Calculated properties

Compound & System & Theory & Remark & Energy cost of removing a neutral SiCl3 group with both fragment and surface held rigid [eV] \\
\hline
bare p(2×2) buckled-dimer (100) surface of silicon modified by adding 8.5 chlorine atoms per square nanometer & recoil ejection of SiCl3 from the surface, whole SiCl3 group kicked along the outward surface normal, 1 Si–Si bond to the surface, group's Si atom 1.35 Å below the topmost atom, 1.18 nm² cell, 0 K & r2SCAN+rVV10 on r2SCAN geometries & the same calculation in r2SCAN missed its lab check on differences between elements' cohesive energies & 3.01 \\